compound & symmetry & method & mean atomic volume [Å³ per atom] \\
\hline
ZrSSe & P3m1, no. 156 & HSE06+D3(BJ) & 22.6 \\
TaCoSi & Cmcm & PBEsol & 13.0 \\
Hg$_{2}$Ag$_{3}$ & C2/m, no. 12 & MACE-MPA-0 (machine-learned potential) & 19.8 \\
Y$_{3}$ScO & Pm-3m, no. 221 & PBEsol & 22.1 \\